First-principles data

compound  system  functional  remark  result
amorphous SiO<sub>2</sub> with 4.1 F/nm²  ligand transfer F* + SiCl2(CH3)2 → Cl* + SiFCl(CH3)2, which hands Cl to a top Si atom (originally bonded to 3 O and 1 F), periodic surface cell, 1.45 nm² in area  transition-state theory on ωB97M-V//r²SCAN+rVV10 with a CCSD(T) cluster correction  r2SCAN+rVV10 missed its lab check on barriers; one patch of a glass that a learned potential made  log10 of the reaction rate per free site (s⁻¹) from the gas at 1 Torr and 150 °C -18.8; log10 of the reaction rate per free site (s⁻¹) from the gas at 1 Torr and 250 °C -15.2; log10 of the reaction rate per free site (s⁻¹) from the gas at 1 Torr and 350 °C -12.7; log10 of the rate coefficient in s⁻¹ for crossing the activation barrier from the adsorbed state, 150 °C -13.2; log10 of the rate coefficient in s⁻¹ for crossing the activation barrier from the adsorbed state, 250 °C -8.5; log10 of the rate coefficient in s⁻¹ for crossing the activation barrier from the adsorbed state, 350 °C -5.3
H-terminated Si<sub>0.5</sub>Ge<sub>0.5</sub>(100)-(2×1) with one H per dimer atom  etch step (*Ge)(*GeH)(*Si)SiH + HF(g) → (*GeH)(*Si)SiHF + *GeH (HF breaking the Si-Ge back bond), reactant geometry at Si: r(Si–H) = 1.49, r(Si–Si) = 2.36, r(Si–Ge) = 2.40 and 2.45 Å, scissile bond 2.40 Å, A<sub>cell</sub> = 1.22 nm²  transition-state theory on r²SCAN+rVV10  this method missed its lab check on barriers; one random arrangement of the alloy  log10 of the reaction rate per free site in s⁻¹ from the gas phase at 1 Torr and 25 °C -17.6; log10 of the reaction rate per free site in s⁻¹ from the gas phase at 1 Torr and 250 °C -8.7; log10 of the reaction rate per free site in s⁻¹ from the gas phase at 1 Torr and 600 °C -3.8; log₁₀[k(25 °C)/s⁻¹] for reaction from the adsorbed complex -12.2; log₁₀[k(250 °C)/s⁻¹] for reaction from the adsorbed complex -1.8
otherwise Cl-terminated Si(001)-(2×1)  reaction Si3H8(g) → SiH(SiH3)2* + H* (dissociative adsorption) at the two atoms of one dimer (bare Si and bare Si), simulation box cross-sectional area: 2.36 nm2  transition-state theory on r²SCAN+rVV10  this method missed its lab check on barriers  log10 of the reaction rate per free site (s⁻¹) from the gas phase at 1 Torr and 400 °C 4.1; log10 of the reaction rate per free site (s⁻¹) from the gas phase at 1 Torr and 600 °C 3.3; log10 of the reaction rate per free site (s⁻¹) from the gas phase at 1 Torr and 800 °C 2.9; log10 of the reaction rate per free site (s⁻¹) from the gas phase at 1 Torr and 1000 °C 2.7; log10(k<sub>f</sub>/s⁻¹) at 400 °C starting from the adsorbed pre-reaction complex 11.3; log10(k<sub>f</sub>/s⁻¹) at 600 °C starting from the adsorbed pre-reaction complex 11.6
bare germanium (001) wafer surface, 2×1 reconstructed  reaction GeCl4(g) → GeCl3* + Cl* (dissociative adsorption; the two halves go to facing atoms of two dimer rows) at whichever two nearby dimer atoms give the lowest path (bare Ge and bare Ge), slab model with a 2.56 nm² lateral cell  transition-state theory on rev-vdW-DF2//r²SCAN+rVV10  r2SCAN+rVV10 missed its lab check on barriers; a barrierless path may exist  log10 of the reaction rate per free site in s⁻¹ from the gas at 1 Torr and 300 °C 3.2; log10 of the reaction rate per free site in s⁻¹ from the gas at 1 Torr and 400 °C 3.0; log10 of the reaction rate per free site in s⁻¹ from the gas at 1 Torr and 500 °C 2.8; lg(k/s⁻¹), adsorbed state → TS, at 300 °C 10.8; lg(k/s⁻¹), adsorbed state → TS, at 400 °C 11.0; lg(k/s⁻¹), adsorbed state → TS, at 500 °C 11.2
β-Si3N4(0001) with 6.0 NH2 and 6.0 NH per nm²  reaction N-GaEt2* + NH3 → N-GaEt(NH2)* + C2H6 (co-reactant's ligand exchange; following N-H* + GaEt3 → N-GaEt2* + C2H6; the grafted Ga is bonded to one N and one NH2 of the surface), 1.50 nm² cell  transition-state theory on HSE06-D3(BJ)//r²SCAN+rVV10  r2SCAN+rVV10 missed its lab check on barriers  log10 of the reaction rate per free site in s⁻¹ from the gas at 1 Torr and 100 °C -11.5; log10 of the reaction rate per free site in s⁻¹ from the gas at 1 Torr and 200 °C -8.3; log10 of the reaction rate per free site in s⁻¹ from the gas at 1 Torr and 300 °C -6.2; log10 of the reaction rate per free site in s⁻¹ from the gas at 1 Torr and 400 °C -4.6; lg(k/s⁻¹), adsorbed state → TS, at 100 °C -6.9; lg(k/s⁻¹), adsorbed state → TS, at 200 °C -2.7
otherwise H-covered 4H-SiC(000-1) with bilayer steps  reaction SiH4(g) → SiH3* + H* (dissociative adsorption; SiH3 goes to the C atom and H to the Si atom) at an atom of a step's edge and a top atom bonded to it (bare Si and bare C), 2.62 nm² cell  transition-state theory on rev-vdW-DF2//r²SCAN+rVV10  r2SCAN+rVV10 missed its lab check on barriers  log10 of the reaction rate per free site in s⁻¹ from the gas at 1 Torr and 1100 °C 2.6; log10 of the reaction rate per free site in s⁻¹ from the gas at 1 Torr and 1350 °C 2.7; log10 of the reaction rate per free site in s⁻¹ from the gas at 1 Torr and 1600 °C 2.8
otherwise H-covered Si(001)-2×1, with one Sn atom just under the site  reaction SiH2Cl2(g) → SiH2Cl* + Cl* (dissociative adsorption) at the two atoms of one dimer (bare Si and bare Si), 2.36 nm² cell  transition-state theory on HSE06-D3(BJ)//r²SCAN+rVV10  r2SCAN+rVV10 missed its lab check on barriers  log10 of the reaction rate per free site in s⁻¹ from the gas at 1 Torr and 400 °C 4.5; log10 of the reaction rate per free site in s⁻¹ from the gas at 1 Torr and 600 °C 3.8; log10 of the reaction rate per free site in s⁻¹ from the gas at 1 Torr and 800 °C 3.4; log10 of the reaction rate per free site in s⁻¹ from the gas at 1 Torr and 1000 °C 3.2
fluorinated (-111)-oriented slab of monoclinic HfO<sub>2</sub> with 18.3 × 10¹⁴ fluorine atoms per cm²  ligand transfer F* + GeCl4 → Cl* + GeFCl3, which hands Cl to a top Hf atom (originally bonded to 5 F and 3 O), periodic surface cell, 1.31 nm² in area  transition-state theory on RPBE//r²SCAN+rVV10  r2SCAN+rVV10 missed its lab check on barriers; the products lie above the transition state; the starting site has a lower form; the surface is metastable, as it has a lower form  log10 of the reaction rate per free site (s⁻¹) from the gas at 1 Torr and 150 °C -23.6; log10 of the reaction rate per free site (s⁻¹) from the gas at 1 Torr and 250 °C -19.0; log10 of the reaction rate per free site (s⁻¹) from the gas at 1 Torr and 350 °C -15.8
GaN(10-10), with one NH2 on each top Ga and one H on each top N  reaction N-GaMe2* + NH3 → N-GaMe(NH2)* + CH4 (co-reactant's ligand exchange; following N-H* + GaMe3 → N-GaMe2* + CH4; the grafted Ga is bonded to one N and one NH2 of the surface), 0.99 nm² cell  transition-state theory on rev-vdW-DF2//r²SCAN+rVV10  r2SCAN+rVV10 missed its lab check on barriers  log10 of the reaction rate per free site in s⁻¹ from the gas at 1 Torr and 100 °C -16.8; log10 of the reaction rate per free site in s⁻¹ from the gas at 1 Torr and 200 °C -12.5; log10 of the reaction rate per free site in s⁻¹ from the gas at 1 Torr and 300 °C -9.7; log10 of the reaction rate per free site in s⁻¹ from the gas at 1 Torr and 400 °C -7.6; lg(k/s⁻¹), adsorbed state → TS, at 100 °C -11.7; lg(k/s⁻¹), adsorbed state → TS, at 200 °C -6.4